Calculations on a nearest-neighbor V_{O}–Mg_{Si} pair in quartz (silicon dioxide) (No. 154) (charge -2, atom: O with 1 Si at 1.55 Å and 1 Mg at 1.90 Å, 1.9 Å from the defect) with PBEsol ΔSCF on r²SCAN geometries (remark: such values missed their lab check) yield an O 1s XPS chemical shift relative to the defect-free host of -4.23 eV.
Calculations on gaseous C4H2 (name: butadiyne) with binary-encounter-Bethe (BEB) theory on Hartree-Fock orbitals with an ωB97M-V threshold (remark: not checked against measurements) yield a position of the maximum in the electron ionisation cross-section of 72 eV.
With r²SCAN-D4//ωB97X-D3(BJ), we obtain for gaseous MoCpMe(CO)3 (name: tricarbonyl(cyclopentadienyl)(methyl)molybdenum) (remark: not checked against measurements) a VIE of 7.79 eV, an adiabatic ionization energy (AIE) of 7.51 eV, an adiabatic electron affinity (rearranged anion) of 1.03 eV and a vertical detachment energy of the rearranged anion of 2.58 eV.
Calculations on a free-standing α-Ga₂O₃(01-12) slab (corundum, R-3c) with 7 cation layers (indexed with a = 5.0 Å, b = 5.0 Å, c = 13.4 Å, no adsorbates) with r²SCAN+rVV10 (remark: not checked against measurements) yield an average bond length d_avg in cation layer 7 counted from the side where the vacuum level is higher of 1.941 angstrom.
With r²SCAN+rVV10, we obtain for a free-standing (001) film of 6 cation layers cut from polar orthorhombic (Pca21) Hf0.5Zr0.5O2 (polar axis c, Hf and Zr in alternate planes, with 4 H2O taken up on each face and 1 × (H⁺ taken off on the positive face and H⁺ added on the negative face) per 26 Å² cell) (remark: not checked against measurements) a mean Bader charge of H2O bound to no cations (at the polarization's negative face) of 0.00 e, an average cation–H₂O bond length for 1-fold coordinated H₂O on the negative polar surface of 2.27 angstrom and a mean Bader charge on H₂O bonded to 1 cation at the negative polar face of -0.03 e.
Calculations on a Br_{O} center in c-indium sesquioxide (most stable configuration of each charge state) with DFT-r2SCAN (remark: the supercell may bias an open shell's anisotropy; not checked against measurements) yield a minimum principal component of the elastic dipole tensor, charge state +2, Fermi level at the valence band maximum (positive for expansion) of 14.0 eV, an intermediate principal value of the force dipole tensor (elastic dipole, positive for dilation of the crystal) in the +2 charge state, E_F at the valence band top of 16.7 eV and a largest elastic dipole eigenvalue at charge +2, Fermi energy at the valence-band maximum (positive if the lattice expands) of 25.4 eV.
With transition-state theory on r²SCAN+rVV10, we obtain for the reaction C3H7ClSi* → C3H7* + ClSi* at a full inhibitor layer of trichloro(propyl)silane (bound by Si(nPr)Cl3 → SiC3H7Cl* + 2 Cl*; 1.3 per nm²) on bare Ru(0001) (1.57 nm² cell) (remark: this method missed its lab check on layers' densities and losses; a higher saddle may lie on the way; an unconfirmed saddle; the product can fall back, so it assumes a further step that takes 1 s; the products may lie far above their lowest places; with estimated vibrations) a log10 of the net rate per site in s⁻¹ at 150 °C, ignoring competing reactions of -2.8, a log10 of the net rate per site in s⁻¹ at 250 °C, ignoring competing reactions of -2.3, a log10 of the net rate per site in s⁻¹ at 350 °C, ignoring competing reactions of -1.9 and a log10 of the net rate per site in s⁻¹ at 450 °C, ignoring competing reactions of -1.7.
Calculations on a Ga atom (bonded to 4 O at 1.82 to 1.89 Å) in amorphous oxide with a metal composition of In:Ga:Zn = 5:1:3 (non-defective cell, melt-quench realization 4) with DFT-r2SCAN (remark: such values missed their lab check; a learned potential made the glass) yield a nuclear quadrupole coupling constant C_Q of ⁷¹Ga of -16.2 MHz and an EFG asymmetry parameter η of 0.74.